compound & space group & case & theory & remark & result \\
\hline
SiO$_2$(101) surface (α-cristobalite) bearing 4.9 OH/nm² as single silanols & - & reaction O-Hf(C5H5)(NMe2)2* + H2 → O-HfH(C5H5)(NMe2)* + HNMe2 (co-reactant's ligand exchange; following O-H* + HfCp(NMe2)3 → O-Hf(C5H5)(NMe2)2* + HNMe2; the grafted Hf is bonded to one O of the surface), 1.63 nm² cell & transition-state theory on RPBE//r2SCAN+rVV10 & r2SCAN+rVV10 missed its lab check on barriers; a lower path may exist & base-10 logarithm of the per-site rate (s⁻¹, per free site) of barrier crossing from the gas at 1 Torr and 100 °C -16.0; base-10 logarithm of the per-site rate (s⁻¹, per free site) of barrier crossing from the gas at 1 Torr and 200 °C -11.8; base-10 logarithm of the per-site rate (s⁻¹, per free site) of barrier crossing from the gas at 1 Torr and 300 °C -9.0; base-10 logarithm of the per-site rate (s⁻¹, per free site) of barrier crossing from the gas at 1 Torr and 400 °C -7.1 \\
amorphous Al$_2$O$_3$ with 7.2 OH per 100 Å² of surface & - & PCl3 adsorbed, 1.11 nm² cell & transition-state theory on rev-vdW-DF2//r2SCAN+rVV10 & not checked against measurements; includes a surface proton's move; one patch of a glass that a learned potential made; the slab has a lower form & Arrhenius E$_a$ for molecular desorption at 250 °C 0.55 eV; log10(k$_{des}$/s⁻¹) for molecular desorption at 150 °C 10.3; log10(k$_{des}$/s⁻¹) for molecular desorption at 250 °C 11.6; log10(k$_{des}$/s⁻¹) for molecular desorption at 350 °C 12.4; log10(k$_{des}$/s⁻¹) for molecular desorption at 450 °C 13.0 \\
amorphous HfO$_2$ with 6.7 OH per 100 Å² of surface & - & reaction O-[C3H7Cl2Si]* + HfCp(NMe2)3 → O-Hf(C5H5)(NMe2)2* + [C3H7Cl2Si]NMe2 (HfCp(NMe2)3 = (cyclopentadienyl)tris(dimethylamido)hafnium) at a full inhibitor layer of trichloro(propyl)silane (bound by Si(nPr)Cl3 + H* → SiC3H7Cl2* + HCl; 2.5 per nm²), 1.19 nm² cell, gas at 10 Pa & transition-state theory on ωB97M-V//r2SCAN+rVV10 & not checked against measurements; from a constrained structure, not a true saddle; one patch of a glass that a learned potential made; with estimated vibrations & log10 of the surface reaction rate constant relative to the adsorbed state, k in s⁻¹, T = 250 °C -26.0 \\
pristine (110) facet of Ta & - & ordered monolayer of the thiol C4H10S (R-SH → RS* + ½ H2, R = butyl), 3.72 molecules per nm², 2 per cell & r2SCAN+rVV10 on rev-vdW-DF2 geometries & this kind of calculation missed its lab check; such changes were mostly too negative & ΔΦ -2.32 eV \\
silver segregated at the Cu(111)∥Al-terminated wz-AlN(0001) coincidence interface & - & one solute atom per 0.72 nm², matched at 13:9 surface cells, rotated by 13.9°, AlN strained by -2.2% and -2.2% & r2SCAN meta-GGA & not checked against measurements; an idealized interface, with no sites tried inside the AlN & minimum segregation energy over all sites, relative to a substitutional site in bulk Cu (negative if bound) -0.27 eV \\
one adsorbed In atom on the bare (100) surface of TiN & - & - & RPBE & the same calculation in r2SCAN+rVV10 missed its lab check on barriers; the program warned about an electronic state & E$_d$ (hopping, easiest direction) 0.185 eV \\
gas-phase release of a singly charged oxygen cation from RuO$_2$(OH)⁺ to form RuO(OH) & - & - & ωB97M-V//ωB97X-D3(BJ) & not checked against measurements; a ground state's spin is unsure & ΔE of dissociation at 0 K 8.02 eV \\
wurtzite GaN & P63mc & B on Ga's site next to interstitial N, charge 0, spin 1/2, about Cs symmetry, nucleus: Ga with 4 N at 1.92 to 1.94 Å, 2.97 Å from the atom with the most spin & r2SCAN on HSE06 geometries & the isotropic part lacks core polarization; in a test radical the isotropic part was over 25% off the all-electron value & ⁶⁹Ga isotropic hyperfine coupling -42.3 MHz; ⁶⁹Ga anisotropic hyperfine parameter b (A∥ = a + 2b) -0.82 MHz \\
CHF$_3$ adsorption on clean P4_2/mnm TiO$_2$(110) & - & coverage 0.87 per nm², intact & r2SCAN+rVV10 & - & net Bader charge of the adsorbate 0.00 e; shift in the local vacuum level above the surface upon adsorption -0.23 eV \\
H$_2$* + O* → OH* + H* on Ru(0001) (11.8 O/nm² precoverage) & - & 1.02 nm² cell & r2SCAN+rVV10//rev-vdW-DF2 & not checked against measurements; a stray imaginary mode, so a lower structure may lie near & reaction energy with each species adsorbed separately -0.75 eV \\
N occupying the oxygen site in amorphous 1:3:2 In-Ga-Zn oxide & - & at an O site originally bonded to Ga at 1.84 Å, Zn at 1.88 Å, In at 2.22 Å & HISS & a learned potential made the glass; not checked against measurements, and a related check on crystals missed; a single hole may be bound too weakly; one site in one model & trap depth E$_c$ − E$_t$ (0/+) 2.28 eV; trap depth E$_c$ − E$_t$ (−/0) 1.73 eV; trap level E$_t$ − E$_v$ (0/+) 1.60 eV; trap level E$_t$ − E$_v$ (−/0) 2.14 eV \\
reaction 2 RuCp2(g) + 6 SiH3Cl(g) → Ru2Si3(s) + 3 SiCl2(g) + 10 C2H2(g) + 9 H2(g) & - & - & ωB97M-V with measured sublimation enthalpies and rev-vdW-DF2's formation energy of the solid & this method missed its lab check & enthalpy change of the reaction at 298 K 19.95 eV \\
Ca$_3$Cu$_2$Al$_7$ & R-3m, #166 & r2SCAN structure & LAK + Boltzmann transport with a constant mean free path & the same calculation in r2SCAN missed its lab check & n$_H$(295 K) from the magnitude of the mean Hall coefficient 4.13 ×10²² cm⁻³; Hall mobility per nanometre of carrier mean free path (T = 295 K) 0.939 cm2/V·s \\
the gas-phase reaction Ni(CH2CHCH2)Cp → NiCp + CH2CHCH2 & - & - & a collision-limit estimate on PBE0-D3(BJ) with Lindemann falloff & not checked against measurements & decadic logarithm of the maximum rate coefficient in s⁻¹ at 300 °C in 100 Pa of N$_2$ -5.9 \\
gaseous Pd(allyl)H & - & name: (allyl)hydridopalladium & CCSD(T)//ωB97X-D3(BJ) & not checked against measurements & IP_vert 8.43 eV; adiabatic ionization energy (rearranged cation) 6.99 eV; vertical electron affinity (VEA) 0.54 eV; AEA 0.89 eV; VDE (anion) 1.24 eV \\
an intermediate of the gas-phase ligand exchange HfI4 + Al(CH3)3 → Hf(CH3)I3 + Al(CH3)2I & - & singlet, with both the old and the new bonds & r2SCAN-D4//ωB97X-D3(BJ) & not checked against measurements & 298 K enthalpy referenced to the isolated reactants -53.8 kJ/mol \\
gaseous SiCl3(OPh) & - & name: trichloro(phenoxy)silane & binary-encounter-Bethe (BEB) theory on Hartree-Fock orbitals with an ωB97M-V threshold & not checked against measurements & total electron impact ionisation cross-section at 70 eV 23.9 Å²; total electron impact ionisation cross-section at 100 eV 23.4 Å²; total electron impact ionisation cross-section at 200 eV 18.6 Å²; total electron impact ionisation cross-section at 500 eV 10.9 Å²; total electron impact ionisation cross-section at 1000 eV 6.62 Å² \\
dangling bond on a silicon atom with two Si and one O nearest neighbors, in the vicinity of the interface of the Si(001)/SiO$_2$/HfO$_2$ stack & - & 0.5 Å into the Si from interface 4, the lower (001) face of Si against SiO2, total charge 0, reaction: Si• + H2O → Si-OH + H & HISS + transition-state theory with a kT/h prefactor & one path at one site in one model; the released atom ends up bonded, not free; not checked against measurements & log10(k$_{rev}$/s⁻¹) with zero-point energy correction at 125 °C -8.1; log10(k$_{rev}$/s⁻¹) with zero-point energy correction at 400 °C 0.7 \\
AlCl$_2$* → AlCl* + Cl* on the Al-terminated Al$_3$Ta(110) surface & - & - & harmonic transition-state theory on rev-vdW-DF2 & this method missed its lab check on barriers & 200 °C forward rate constant, log10(k/s⁻¹) 7.3; 300 °C forward rate constant, log10(k/s⁻¹) 8.2; 400 °C forward rate constant, log10(k/s⁻¹) 8.9; log₁₀(k_−1/s⁻¹), reverse step, per site with θ = 1 for each reacting adsorbate, T = 300 °C 12.7 \\
amorphous-phase Ga$_2$O$_3$ & - & Ga atom (bonded to 5 O; 2.41 Å from the defect) at interstitial H (charge -1; as a hydroxyl; nearest metals Ga at 2.4 Å, Ga at 2.4 Å, Ga at 2.8 Å, Ga at 3.0 Å and Ga at 3.3 Å) & r2SCAN meta-GGA & such values missed their lab check; a learned potential made the glass; metals trap two of the electrons, and in HSE06 such forms are almost never as stable as charge +1; includes a lasting rearrangement of the glass & ⁷¹Ga quadrupole coupling constant (C_Q) 20.1 MHz; EFG asymmetry parameter η 0.45 \\
aqueous half-reaction [Pd(OH)6]²⁻ + 2 H⁺ + 2 e⁻ ⇌ [Pd(OH)4]²⁻ + 2 H2O & - & - & PBE0-D3(BJ)/SMD//B3LYP-D4 with 12 explicit outer waters & the method's mean absolute error on like measurements is 0.19 V & E° vs SHE 1.33 V \\
gaseous TaH2F2 & - & name: difluorodihydridotantalum & ωB97X-D3(BJ) & - & distance from the tantalum centre to a ligand hydrogen atom 1.751 angstrom; distance from the tantalum centre to a ligand fluorine atom 1.864 angstrom; bond angle ∠(F–Ta–F) 134 deg; angle subtended at Ta by F and H 105 deg; bond angle ∠(H–Ta–H) 96 deg \\
planar-constrained hexagonal h-AlN with 16.7% of the cations replaced by In & - & stress-free, one quasi-random Al40In8N48 cell & DFT (PBEsol) & not checked against measurements & ΔE vs. wurtzite (B4) 279.3 meV per formula unit \\
InGaZnO$_4$ (amorphous, quench rate = 3 K/ps) & - & O atom (neighbours Ga at 1.82 Å (which has 3 O), In at 2.12 Å (5 O), In at 2.43 Å (6 O); 3.49 Å from the defect) at an O vacancy holding one H (charge 0; as H on metal; the missing O was bonded to 2 In, 1 Ga and 1 Zn; nearest metals Zn at 1.9 Å, Ga at 1.9 Å, In at 2.0 Å, In at 2.4 Å and Zn at 3.2 Å) & LAK on r2SCAN geometries & a learned potential made the glass; it may ionize in a larger cell; this form is never the stable one in HSE06 & integrated s spin density within the atom's PAW sphere 0.005 electrons; p-electron spin moment of the atom within its PAW sphere 0.083 electrons \\
SiH$_2$Cl$_2$ adsorbed on a bare CoSi$_2$(111) slab with a Si-Co-Si surface trilayer & - & coverage 0.91 per nm², intact & r2SCAN+rVV10 & not checked against measurements; at best metastable, as a reacted form is lower in r2SCAN+rVV10 & adsorption energy (negative if bound) -0.36 eV \\
a-InGaZnO (In:Ga:Zn = 2:1:1) & - & Zn atom (neighbours O at 1.93, 1.96, 2.02 and 2.19 Å; nearest metal In at 2.96 Å; 2.16 Å from the defect) at an O vacancy (charge +1; the missing O was bonded to 3 In and 1 Zn; nearest metals In at 2.1 Å, Zn at 2.2 Å, In at 2.2 Å, In at 2.6 Å and Ga at 3.3 Å) & LAK on r2SCAN geometries & not checked against measurements; a learned potential made the glass; it may ionize in a larger cell; the isotropic part lacks core polarization; this form is never the stable one in HSE06 & isotropic part of the ⁶⁷Zn hyperfine interaction 35.2 MHz; ⁶⁷Zn hyperfine coupling A$_{xx}$ (smallest-magnitude principal value) 33.3 MHz; ⁶⁷Zn hyperfine principal value (intermediate in magnitude) 33.7 MHz; zinc-67 principal hyperfine parameter A of largest magnitude 38.6 MHz \\
the gas-phase reaction AlF3 + NH3 → AlF2(NH2) + HF & - & - & ωB97M(2)//PBE0-D3(BJ) & not checked against measurements & molar enthalpy of reaction, Δ_rH_m, at 298 K 73.0 kJ/mol \\
pristine platinum (111) surface & - & one impact of a neutral 6.8 eV Xe atom, incident at 30° from the normal, on a line that passes 1.75 Å from Pt at the top and 1.50 Å from Pt at the top, slab at 0 K, depths below the host's highest atom, negative above it & r2SCAN molecular dynamics & one trajectory, not a mean & instantaneous depth of the bombarding particle 113.5 fs into the trajectory -1.74 angstrom; instantaneous depth of the bombarding particle 149.5 fs into the trajectory -1.78 angstrom; instantaneous depth of the bombarding particle 209.5 fs into the trajectory -2.48 angstrom; instantaneous depth of the bombarding particle 269.5 fs into the trajectory -3.33 angstrom; instantaneous depth of the bombarding particle 299.5 fs into the trajectory -3.75 angstrom; instantaneous depth of the bombarding particle 359.5 fs into the trajectory -4.58 angstrom \\
splitting of CH$_3$C(CH)CH* into co-products CH$_3$CCH* and CH* on the (321) face of molybdenum & - & - & r2SCAN+rVV10//rev-vdW-DF2 & not checked against measurements & reaction energy with each species adsorbed separately -0.56 eV \\
diamond cubic Si & - & scandium interstitial defect ($\mathrm{Sc_{i}}$), net spin 0 μB at charge +3 and 1 μB at charge +2 & r2SCAN meta-GGA & one charge would lose its carrier to a band & configuration-coordinate difference ΔQ between the q = +3 and q = +2 equilibrium geometries 0.70 amu^½ Å; maximum displacement of any atom between the q = +3 and q = +2 geometries 0.04 angstrom \\
an α-In2Se3-type monolayer of In2S3 & - & at +4% biaxial strain, uniform polarization reversal at fixed lattice & r2SCAN+rVV10 & not checked against measurements & switching barrier 83.38 meV per 5-atom cell \\
surface decomposition of SiCl$_3$OH* to SiCl$_2$OH* + Cl* on the Si termination of tetragonal-phase MoSi$_2$(112) & - & - & optB88-vdW//rev-vdW-DF2 & the same calculation in rev-vdW-DF2 missed its lab check & E$_a$ from the adsorbed reactant 0.74 eV; transition-state energy relative to the gas-phase reactant 0.10 eV \\